{"compound": "CuMg(OH)4", "space_group": "P-1, triclinic", "method": "r²SCAN+U+rVV10", "shear modulus [GPa]": 38, "Young's modulus [GPa]": 94}
{"compound": "NaTi3C2O2", "space_group": "R-3m", "method": "r2SCAN", "shear modulus [GPa]": 136, "Young's modulus [GPa]": 327}
{"compound": "Th2HSe", "space_group": "P4/nmm, tetragonal", "method": "r2SCAN", "volume [Å³ per atom]": 23.6}
{"compound": "zincblende Sn0.5Ge0.5", "method": "r²SCAN+rVV10", "net moment [μB per atom]": 0.00}
{"compound": "NaMn2FeO6", "space_group": "C2/m, monoclinic", "method": "r²SCAN+U", "remark": "the magnetic order is undecided", "net moment [μB per atom]": 0.10}
{"compound": "AlTaN2", "space_group": "P63/mmc, hexagonal", "system": "(0001) surface plane", "method": "r2SCAN", "surface energy [J/m²]": 3.10}
{"compound": "CuMnPO4", "space_group": "Cmcm, orthorhombic", "method": "r²SCAN+U", "density [g/cm³]": 4.68, "energy above competing phases [meV/atom]": 83}
{"compound": "Ge (germanium)", "space_group": "C2/m, monoclinic", "method": "r²SCAN+rVV10", "density [g/cm³]": 5.27, "energy above competing phases [meV/atom]": 38, "cohesive energy [eV/atom]": 4.02, "states at Fermi level [per eV per atom]": 0.04, "experiment": "Ge (Fd-3m): density = 5.327 g/cm³ (298 K, given as specific gravity), cohesive energy = 372 kJ/mol, or 3.86 eV per atom (bulk heat of sublimation)"}
{"compound": "CsLiSn2", "space_group": "R-3m", "method": "r²SCAN+rVV10", "volume [Å³ per atom]": 34.6}
{"compound": "In2VO4(AsO4)", "space_group": "Pmmn, orthorhombic", "method": "r2SCAN", "bulk modulus [GPa]": 85}
{"compound": "ZnMoTeO6", "space_group": "P21212, orthorhombic", "method": "r²SCAN+rVV10", "energy of formation [eV per atom]": -1.71}
{"compound": "BiGaHf2Ti4O16", "space_group": "P2, monoclinic", "method": "r²SCAN+rVV10", "net moment [μB per atom]": 0.00}
{"compound": "Li9N2Br3", "space_group": "R-3c, rhombohedral", "method": "r2SCAN", "energy of formation [eV per atom]": -0.86}
{"compound": "Nb15MnC16", "space_group": "Im-3m, cubic", "method": "PBEsol", "bulk modulus [GPa]": 313}
{"compound": "Y8AlSb9", "space_group": "P-31m, trigonal", "method": "a learned potential, on a structure that the potential relaxed and DFT didn't", "volume by a learned potential, on a structure that it relaxed and DFT didn't [Å³ per atom]": 28.45, "formation energy by a learned potential, on a structure that it relaxed and DFT didn't [eV per atom]": -1.141, "energy above rivals by a learned potential, on a structure that it relaxed and DFT didn't [meV per atom]": 88}
{"compound": "Sr2GaTaO6 (strontium gallium tantalate)", "space_group": "I4/m, tetragonal", "system": "(121) surface plane", "method": "r2SCAN", "surface energy [J/m²]": 1.31}